First-principles data

According to AM05, AgCuIn2Se4 (space group I-4) has an E_f of -0.37 eV per atom.
According to MACE-MPA-0 (machine-learned potential), ordered Hg₀.₅Zn₀.₅Se (space group #160) has an E_f of -0.44 eV per atom.
At the MACE-MPA-0 (machine-learned potential) level, Ti4CN (space group I-4m2) shows an E_f of -0.99 eV per atom.
According to PBEsol, Co₂GeHf (space group #123) has an E_f of -0.35 eV per atom.
According to AM05, Rb2Au6P2IBr (space group P3m1) (2 + 2 superlattice) has an E_f of -0.21 eV per atom.
At the BLYP level, WN (space group P63/mmc) (remark: doubtful: it includes the strain energy of another functional's geometry) shows an E_f of -0.26 eV per atom. Experimentally, WN (phase not stated) has a formation enthalpy of -24 kJ/mol.
According to PBEsol, Zr2TaTiSi4 (space group Pm) (2 + 2 superlattice) has an E_f of -0.84 eV per atom.
At the revPBE level, Mn₂Ni₃Pt₃ (space group #47) (remark: doubtful: it includes the strain energy of another functional's geometry) shows an E_f of -0.27 eV per atom.
At the PBEsol+D3 level, a 2D sheet of BiSbSeTe₂ shows an E_f of -0.14 eV per atom.
According to r2SCAN, a 2D sheet of gallium antimonide (remark: doubtful: it includes the strain energy of another functional's geometry) has an E_f of 0.23 eV per atom.
At the PBEsol level, HgZnSiSe4 (space group I-4) shows an E_f of -0.42 eV per atom.
At the PBEsol level, AgLi₂Sb (space group #216) shows an E_f of -0.48 eV per atom.
According to SevenNet-0+D3(BJ) (machine-learned potential), CuLiO₆Ta₂ (space group #148) (2/2 SL) has an E_f of -2.41 eV per atom.
At the r2SCAN level, a 2D sheet of molybdenum diselenide (remark: doubtful: it includes the strain energy of another functional's geometry) shows an E_f of -0.73 eV per atom.
According to PBE, cubic cesium lead trifluoride (space group #221) has an E_f of -2.53 eV per atom.
According to PBE, GaAlSb2 (space group R3m) has an E_f of -0.17 eV per atom.